Simulation summary

Compound, Space group, Case, Theory, Remark, Result, lab value
SrCoNi2, No. 166, -, DFT-LDA, -, average volume per atom 17.0 A^3/atom, -
BaSc2Ni9, R-3m, "Lu substituting for Sc, 12.5% Lu", r2SCAN meta-GGA, doubtful, net μ_spin per cell 8.275 Bohr magnetons, -
MgRhIn2, No. 63, -, HSEsol, -, density of states within about 0.2 eV of the Fermi energy 0.292 states/eV per atom, -
Na3ScF6, No. 14, "Cd-on-Sc substitution, site fraction 1/4", BLYP, -, computed max. energy gap near EF 5.940 eV; computed HOMO-LUMO energy gap ΔEHL 0.000 eV, -
Mg2GeO4, No. 55, "neutral vacant Mg site, calculated in a cell of 28 atoms", HSE06 hybrid DFT, -, computed max. energy gap near EF 2.859 eV; computed HOMO-LUMO energy gap ΔEHL 1.641 eV; net μ_spin per cell 2 Bohr magnetons; largest local spin magnetic moment μ_spin 0.618 Bohr magnetons, "Mg2GeO4 (spinel, Fd-3m): optical gap = 5.1 eV (film, spectroscopic ellipsometry)"
Ba3Zr2O7, I4/mmm, -, DFT (PBEsol), -, average volume per atom 15.8 A^3/atom, -
Pb5S3Se2, No. 139, "(1 1 0) surface, 12.0-Å-thick slab", r²SCAN+rVV10, -, electron affinity χ 3.07 eV, -
Ba4SbS2, No. 63, "(0 1 0) surface, 14.6-Å-thick slab", r2SCAN meta-GGA, -, γ_surf 0.46 J m-2, -
Rb2MgFeH6, No. 164, -, MACE-MPA-0+D3(BJ) (machine-learned potential), -, average volume per atom 13.9 A^3/atom, -
Y3Zn9Al2, No. 12, "Ge-on-Al substitution, site fraction 1/4", HSE12s, -, density of states within about 0.4 eV of the Fermi energy 0.376 states/eV per atom, -
CsHg2InSe4, No. 23, -, SOGGA, doubtful: it includes the strain energy of another functional's geometry, E_form -0.50 eV atom⁻¹, -
CsRbO, R3m, -, DFT (PBEsol), doubtful, orientationally averaged effective hole mass (harmonic average) 5.538 m0, -
Ag3VSe4, No. 215, -, HSE06 hybrid DFT, -, computed band-gap energy 1.58 eV, -
Sc2Zn, I4/mmm, -, PET-OMat-S (machine-learned potential), -, isotropic shear modulus μ (Hill approximation) 33.44 GPa; E_Hill 84.82 GPa; elastic stiffness c11 92.19 GPa; elastic stiffness c12 42.62 GPa; elastic stiffness c13 48.87 GPa; elastic stiffness c33 83.83 GPa, -
SbSe2, No. 166, "2D form, 1-layer", r²SCAN-L, -, E_vac − EF 5.29 eV, -
TiSnS3Se, Pm, -, HSE06+D3, -, computed band-gap energy 1.03 eV, -